With r2SCAN+rVV10//rev-vdW-DF2, we obtain for EtCp* + O* → cyclo[C(CH2CH2)CHCHCHCH]* + OH* on Ru(10-11) (remark: the same calculation in rev-vdW-DF2 missed its lab check) an activation barrier from the separately adsorbed reactants of 1.57 eV. Calculations on the reaction MoOCl4* + SiCl3* → MoOCl3* + SiCl4* on the Si-terminated Mo3Si(110) surface with r2SCAN+rVV10//rev-vdW-DF2 (remark: the same calculation in rev-vdW-DF2 missed its lab check) yield an activation barrier from the separately adsorbed reactants of 0.71 eV. With r2SCAN+rVV10//rev-vdW-DF2, we obtain for the step in which adsorbed CH3CH(CH3)NC(CH3)NC(CH2)CH2 and adsorbed O react to give adsorbed CH3C(CH3)NC(CH3)NC(CH2)CH2 and adsorbed OH on Cu(111) (remark: the same calculation in rev-vdW-DF2 missed its lab check) an activation barrier from the separately adsorbed reactants of 1.15 eV. Calculations on the reaction Mo((CH3)3CN)2(N(CH3)2)2* + H* → Mo((CH3)3CN)2(N(CH3)2)* + HN(CH3)2* on Mo(110) precovered with 9.1 H per nm² (1.75 nm² cell) with rev-vdW-DF2 (remark: this method missed its lab check on clean surfaces' barriers; the barrier may be too low, as DFT didn't follow the whole path; DFT didn't follow the whole path) yield an activation barrier from the separately adsorbed reactants of 1.40 eV. With optB88-vdW//rev-vdW-DF2, we obtain for the reaction HfCl4* + H* → HfCl3* + HCl* on Hf/N-terminated HfN(100) (remark: the same calculation in rev-vdW-DF2 missed its lab check; the program warned about an electronic state; freeing the products takes more than this barrier; probably too high; only an estimate, as no saddle converged; a reactant or product has no intact minimum) an activation barrier from the separately adsorbed reactants of 3.00 eV. With RPBE//rev-vdW-DF2, we obtain for the reaction of adsorbed H2O with adsorbed Cl to produce adsorbed HCl and OH on the Mo/N-terminated (001) surface of β-Mo2N (remark: a lower minimum lies just before the saddle; the top lies below the separated reactants or products) an activation barrier from the separately adsorbed reactants of 1.22 eV. With RPBE//rev-vdW-DF2, we obtain for the reaction Al(CH3)3Cl* + TiCpCl2* → Ti(CH3)CpCl2* + Al(CH3)2Cl* on Al-terminated γ-TiAl(110) (remark: may include the slab's own magnetism; a lower minimum lies just before the saddle; only an estimate, as no saddle converged) an activation barrier from the separately adsorbed reactants of 1.13 eV. With RPBE//rev-vdW-DF2, we obtain for the reaction Ti(Cp)* + H* → Ti* + CpH* on Si-terminated TiSi(210) (axes b < c < a) (remark: a lower minimum lies just before the saddle; only an estimate, as no saddle converged) an activation barrier from the separately adsorbed reactants of 2.83 eV.